an extra Li atom in amorphous Ni55W45, relaxed from the largest voids, mean over sites by r2SCAN (remark: not checked against measurements; a learned potential made the glass; other atoms move most in some hops; some hops end in hardly any well) => solution energy at the saddle point of the lowest-barrier hop, relative to bulk Li 2.42 eV
an extra La atom in amorphous TaC, relaxed from the largest voids, mean over sites by PBEsol on r²SCAN geometries (remark: the same calculation in r2SCAN missed its lab check; a learned potential made the glass; an estimate, as the glass settled further at some sites; some hops end in hardly any well; the glass settled further at some sites; other atoms move most in some hops; some hops don't start from their lowest state; single hops understate the barrier to diffusion) => solution energy at the saddle point of the lowest-barrier hop, relative to bulk La 1.58 eV
Mg atom inserted into amorphous Ru50Zr50, inserted into the largest voids, then relaxed, average over sites by PBEsol on r²SCAN geometries (remark: not checked against measurements; a learned potential made the glass; some hops end in hardly any well) => solution energy at the saddle point of the lowest-barrier hop, relative to bulk Mg 1.67 eV
Zn atom inserted into amorphous TaN, inserted into the largest voids, then relaxed, average over sites by PBEsol on r²SCAN geometries (remark: the same calculation in r2SCAN missed its lab check; a learned potential made the glass; the glass settled further at some sites; an estimate, as the glass settled further at some sites; single hops understate the barrier to diffusion) => solution energy at the saddle point of the lowest-barrier hop, relative to bulk Zn 2.37 eV
Mg atom inserted into amorphous W2C, inserted into the largest voids, then relaxed, average over sites by r2SCAN (remark: this method missed its lab check; a learned potential made the glass; an estimate, as the glass settled further at some sites; single hops understate the barrier to diffusion) => solution energy at the saddle point of the lowest-barrier hop, relative to bulk Mg 3.87 eV
Sn atom inserted into amorphous Ir45Ta55, inserted into the largest voids, then relaxed, average over sites by r2SCAN (remark: not checked against measurements; a learned potential made the glass; other atoms move most in some hops) => solution energy at the saddle point of the lowest-barrier hop, relative to bulk Sn 2.45 eV
Na atom inserted into amorphous Ni50Zr50, inserted into the largest voids, then relaxed, average over sites by r2SCAN (remark: not checked against measurements; a learned potential made the glass; other atoms move most in some hops) => solution energy at the saddle point of the lowest-barrier hop, relative to bulk Na 3.13 eV
Ge atom inserted into amorphous Ru80P20, inserted into the largest voids, then relaxed, average over sites by PBEsol on r²SCAN geometries (remark: not checked against measurements; a learned potential made the glass; other atoms move most in some hops) => solution energy at the saddle point of the lowest-barrier hop, relative to bulk Ge 1.16 eV
Pt atom inserted into amorphous Ta4N5, inserted into the largest voids, then relaxed, average over sites by PBEsol on r²SCAN geometries (remark: the same calculation in r2SCAN missed its lab check; a learned potential made the glass; other atoms move most in some hops; an estimate, as the glass settled further at some sites; some hops end in hardly any well; single hops understate the barrier to diffusion) => solution energy at the saddle point of the lowest-barrier hop, relative to bulk Pt 1.66 eV